With r2SCAN+rVV10, we obtain for AlPO4 [C2/c] a formation energy per atom of -2.87 eV/atom. As measured, AlPO4 (α, berlinite) has a formation enthalpy of -1733.8 kJ/mol (298.15 K).
Calculations on GeP2 [I-42m] with r2SCAN+rVV10 yield a net magnetization of 0.00 μB per atom.